Computed values

When tetragonal Ta [No. 136] is calculated with isotropic Eliashberg theory in r2SCAN, the superconducting temperature by isotropic Eliashberg theory in r2SCAN is 2.6 K. Experimentally, Ta (bcc, Im-3m) has a superconducting temperature of 4.48 K.

When the (130) surface of BaAu3Cd2 [Cmcm] is calculated with DFT (r2SCAN), the work function is 3.46 eV.

When ZnO [No. 216] is calculated with Boltzmann equation in r2SCAN, the share of the lattice thermal conductivity that is tunnelling between modes at 300 K by the Boltzmann equation in r2SCAN is 0.50 %, the ratio of the best direction's lattice thermal conductivity to the worst's at 300 K by the Boltzmann equation in r2SCAN is 1.00, the lattice thermal conductivity in its worst direction at 300 K by the Boltzmann equation in r2SCAN is 53.11 W/(m K), the mean width of the phonons, as a share of their frequency, at 300 K by the Boltzmann equation in r2SCAN is 0.72 % and the mean lattice thermal conductivity at 300 K by the Boltzmann equation in r2SCAN is 53.11 W/(m K). As measured, ZnO (P63mc) has a thermal conductivity of 60 W/(m K) (ceramic, 298 K, 0.5% porosity).

When Sc2SiTe [I41/amd] (temperature: 300) is calculated with hybrid DFT (HSE06) (remark: without scattering by electrons; metallic, and in good metals electrons carry most of the heat; the lattice part leaves out scattering by electrons, so may be too high), the lattice thermal conductivity in its best direction at 300 K by the Boltzmann equation in HSE06 is 12.78 W/(m K), the mean lattice thermal conductivity with one isotope of each element at 300 K by the Boltzmann equation in HSE06 is 11.00 W/(m K), the lattice thermal conductivity along a at 300 K by the Boltzmann equation in HSE06 is 12.78 W/(m K), the lattice thermal conductivity along b at 300 K by the Boltzmann equation in HSE06 is 12.78 W/(m K) and the lattice thermal conductivity along c at 300 K by the Boltzmann equation in HSE06 is 6.57 W/(m K).

We ran DFT (r2SCAN) on a (211)-oriented B2 CoAl surface and found that its work function is 4.57 eV.

We ran r2SCAN+U on SrNi2V2O8 [No. 110] (remark: without LO-TO splitting) and found that its highest zone-center phonon is 934 cm-1.

When CaC2-III [No. 12] is calculated with DFT (r2SCAN), the formation energy is -0.14 eV/atom. As measured, CaC2 (C11, I4/mmm) has a formation enthalpy of -59.8 kJ/mol, or -0.207 eV/atom (298 K).

When ilmenite-type ZnTiO3 is calculated with harmonic phonons in HSE06 (as a correction to r2SCAN's), the mean phonon frequency by HSE06 is 364 cm⁻¹, the zero-point energy by HSE06 is 67.7 meV per atom, the lowest phonon among the waves that double the cell (negative if imaginary) by HSE06 is 83 cm⁻¹, the top of the phonon spectrum by HSE06 is 781 cm⁻¹, the root-mean-square displacement of Ti along one axis at 0 K by HSE06 is 0.0387 Å and the mean force constant of Ti by HSE06 is 384 N/m.

When Cd3BeSe4 [I-42m] is calculated with hybrid DFT (HSE06), the calculated least direct gap is 2.03 eV.

We ran DFT (r2SCAN) on HfIr3 [No. 221] and found that its spin polarisation of the current, negative for the minority spin is 0.00 %, its lowest plasma frequency of any direction is 5.95 eV, its highest plasma frequency of any direction is 5.95 eV, its resistivity times mean free path is 8.4 10⁻¹⁶ Ω m², its resistivity times mean free path, along the best axis is 8.4 10⁻¹⁶ Ω m² and its resistivity times mean free path, along the worst axis is 8.4 10⁻¹⁶ Ω m².

We ran DFT (r2SCAN) on ordered TiGe0.5Si1.5 [No. 38] and found that its volume is 14.7 Å³/atom.

When Zr4Os2N [No. 227] is calculated with DFT (r2SCAN), the formation energy is -0.92 eV/atom.

When Cu2GaBSe4 [I-4] is calculated with DFT (r2SCAN), the shear modulus is 40 GPa and the Young's modulus is 104 GPa.

When Sc4Zn [No. 139] is calculated with DFT (r2SCAN), the density is 3.59 g/cm³, the energy above competing phases is 56 meV/atom, the cohesive energy is 3.64 eV/atom and the states at Fermi level is 0.83 per eV per atom.

We ran r2SCAN+rVV10 on the (100) surface of Cu2SiS3 [Cmc21] and found that its surface energy is 0.42 J/m2.

We ran r2SCAN+U on BaMnV2O8 [C2/m] and found that its bulk modulus is 59 GPa.

We ran DFT (r2SCAN) on Tb2MgTiO6 [No. 14] and found that its formation energy is -3.61 eV/atom.

When Sr2Ga2S5 [No. 164] (temperature: 300, mass of: Sr, mass: 40.1) is calculated with Boltzmann equation in r2SCAN+rVV10, with Sr's mass set to 40.1, the mean lattice thermal conductivity at 300 K by the Boltzmann equation in r2SCAN, with one element's mass changed is 5.18 W/(m K), the lattice thermal conductivity in its best direction at 300 K by the Boltzmann equation in r2SCAN, with one element's mass changed is 6.97 W/(m K), the lattice thermal conductivity in its worst direction at 300 K by the Boltzmann equation in r2SCAN, with one element's mass changed is 1.61 W/(m K), the ratio of the best direction's lattice thermal conductivity to the worst's at 300 K by the Boltzmann equation in r2SCAN, with one element's mass changed is 4.33, the mean lattice thermal conductivity with one isotope of each element at 300 K by the Boltzmann equation in r2SCAN, with one element's mass changed is 5.24 W/(m K) and the mean width of the phonons, as a share of their frequency, at 300 K by the Boltzmann equation in r2SCAN, with one element's mass changed is 1.73 %.

We ran DFT (r2SCAN) on YRhGa [No. 62] and found that its phonon-limited resistivity at 300 K along the best direction in r2SCAN, with any correction for spin-orbit coupling is 29.11 μΩ cm.

We ran r2SCAN+rVV10 on a (010)-oriented CaMgF4 surface [No. 36] and found that its surface energy is 0.67 J/m2.

We ran DFT (r2SCAN) on Ca2PrRh [No. 63] and found that its formation energy is -0.36 eV/atom.

We ran DFT (r2SCAN) on a (10-13)-oriented GdTaB4 surface [No. 191] and found that its surface energy is 2.56 J/m2.

When Fe2MnGa [P4/mmm] is calculated with DFT (r2SCAN), the formation energy is -0.11 eV/atom.

We ran AMSET (on HSE06's bands) on Ca3BiN [No. 194] and found that its mobility of electrons in the photodiode is 463.7 cm²/(V s) and its mobility of holes in the photodiode is 198.6 cm²/(V s).

When PaSc2Fe [No. 63] is calculated with DFT (r2SCAN), the volume is 21.2 Å³/atom.

When a (100)-oriented Ti2Ni-type Mg2Pd surface is calculated with DFT (r2SCAN), the surface energy is 1.14 J/m2.

When Hf2Ga [No. 140] is calculated with DFT (r2SCAN), the ratio of the second-greatest to the greatest of the three principal plasma energies is 0.65, the share of sunlight that a flat surface absorbs is 46 %, the transmittance of daylight through a film 10 nm thick is 35 %, the plasmonic quality −ε1/ε2 at 633 nm is 0.00, the reflectance at 633 nm is 44 % and the contrast of the reflectance between polarisations at 633 nm is 0 points.

We ran an independent-particle absorption spectrum (r2SCAN, shifted to HSE06's gap) on ordered Mg0.5Hg0.5Se [No. 122] and found that its long-wave birefringence by independent particles is 0.018, its spread of the onset of absorption between polarisations is 0.04 eV, its long-wave refractive index by independent particles is 2.51, its electronic permittivity by independent particles is 6.31 and its calculated height of the onset of absorption above the band gap is 0.05 eV.

We ran DFT (r2SCAN) on Ru3Al2B2 [No. 65] and found that its bulk modulus is 252 GPa.

We ran strained cells' levels (r2SCAN, without spin-orbit coupling) on Ga2SiSe [No. 122] and found that its holes' deformation potential is 1.5 eV.

We ran DFT (r2SCAN) on Li5Ag [No. 12] and found that its shear modulus is 8 GPa and its Young's modulus is 21 GPa.

When Sc2Pd [No. 227] is calculated with DFT (r2SCAN), the bulk modulus is 95 GPa.